[MACE-MPA-0 (machine-learned potential)] cinnabar-type CdTe(101̄0) slab, thickness t = 5.2 Å: surface energy = 0.0 J/m2
[r2SCAN+rVV10+SOC] orthorhombic Al₂GaRu₂Pt(100) slab (Cmmm), thickness t = 4.2 Å (remark: doubtful: it includes the strain energy of another functional's geometry): surface energy = 2.5 J/m2
[r2SCAN] hexagonal Zn₂CdSe₃(101̄0) slab (P6₃mc), thickness t = 7.1 Å: surface energy = 0.3 J/m2
[WC] wurtzite BP(101̄0) slab, thickness t = 5.5 Å (remark: doubtful: it includes the strain energy of another functional's geometry): surface energy = 1.7 J/m2
[MACE-MPA-0 (machine-learned potential)] AlB2-type LuB₂(112̄0) slab, thickness t = 8.0 Å: surface energy = 2.5 J/m2
[SevenNet-l3i5 (machine-learned potential)] tetragonal AuO₂(001) slab (I4₁/amd), thickness t = 7.1 Å: surface energy = 1.2 J/m2
[PBEsol] monoclinic Y₃LaO₆(010) slab (Cm), thickness t = 3.7 Å: surface energy = 1.1 J/m2
[LDA] trigonal PbSiC₂(112̄0) slab (P3m1), thickness t = 6.8 Å: surface energy = 1.3 J/m2
[r2SCAN] Pt2Mo-type Ni₂V(001) slab, thickness t = 7.5 Å (remark: doubtful: it includes the strain energy of another functional's geometry): surface energy = 3.0 J/m2
[PBEsol] CoNiAl2 (P4/mmm), (110) surface, 4.0 Å film: surface energy = 2.2 J/m2
[PBEsol] Al2PSb (R3m), (11-20) surface, 4.1 Å film (remark: doubtful: it includes the strain energy of another functional's geometry): surface energy = 0.6 J/m2
[PET-OMat-S (machine-learned potential)] orthorhombic SnNiCuAg(100) slab (Pmn2₁), thickness t = 8.9 Å (remark: doubtful): surface energy = 0.8 J/m2
[LDA] TiVC2 (P4/mmm), (110) surface, 6.3 Å film (remark: doubtful: it includes the strain energy of another functional's geometry): surface energy = 1.9 J/m2
[PBEsol] rhombohedral MoLiC₂(112̄0) slab (R3̄m), thickness t = 7.7 Å: surface energy = 0.8 J/m2
[r2SCAN] tetragonal Al₄Sr(100) slab (I4/mmm), thickness t = 11.0 Å: surface energy = 0.9 J/m2
[EAM (force field)] monoclinic W₄Ti(100) slab (C2/m), thickness t = 6.5 Å: surface energy = 3.2 J/m2
[PET-OMat-S (machine-learned potential)] rhombohedral In₂CS(112̄0) slab (R3m), thickness t = 9.6 Å: surface energy = 0.7 J/m2
[PET-OMat-S (machine-learned potential)] NbMn2Al (Fm-3m), (110) surface, 6.4 Å film: surface energy = 2.1 J/m2
[LDA] orthorhombic ZrHfO₄(010) slab (Cmmm), thickness t = 10.4 Å (remark: doubtful: it includes the strain energy of another functional's geometry): surface energy = 1.4 J/m2
[SevenNet-0 (machine-learned potential)] monoclinic PdCoSi₂(100) slab (P2₁), thickness t = 9.2 Å: surface energy = 0.7 J/m2
[rigid-ion Morse (force field)] tetragonal TiZrO₄(100) slab (I4̄m2), thickness t = 7.8 Å: surface energy = 1.8 J/m2
[PBEsol] rhombohedral GeSb₂Se₄(112̄0) slab (R3̄m), thickness t = 7.6 Å: surface energy = 0.1 J/m2
[PET-OMAD-S (machine-learned potential)] orthorhombic SnCu₂Au(010) slab (Cmcm), thickness t = 9.6 Å: surface energy = 0.8 J/m2
[LDA] orthorhombic CuAl₂(110) slab (Immm), thickness t = 6.8 Å (remark: doubtful: it includes the strain energy of another functional's geometry): surface energy = 1.0 J/m2